Compound  Space group  System  Method  Result
Nb4Mn  I4/m  (001) plane strained biaxially by +3%  AM05  density of states within about 0.2 eV of the Fermi level 0.913 states/eV per atom
Ca2PdAuP2  P-6m2  -  GGA-PBEsol  density of states within about 0.2 eV of the Fermi level 0.233 states/eV per atom; shear modulus (Hill average) 37.82 GPa; Young's modulus (Hill average) 98.61 GPa; elastic constant C11 182.6 GPa; elastic constant C12 106.5 GPa; elastic constant C13 37.64 GPa